According to r2SCAN, Ca3LaPd4 [No. 123] has a frequency of the lowest Γ-point optical mode (negative values denote imaginary frequencies) of 41.79 cm^-1. At the optPBE-vdW level, Ta2WAl [P4/mmm] shows an electronic density of states near the Fermi level (within about 0.2 eV) of 0.572 states/eV per atom, a mean Fermi velocity ⟨vF⟩ of 3.577 10⁵ m/s, an arithmetic mean of the Voigt and Reuss shear moduli of 82.50 GPa, an E_VRH of 216.7 GPa, an elastic modulus C11 of 264.7 GPa and an elastic modulus C12 of 170.0 GPa.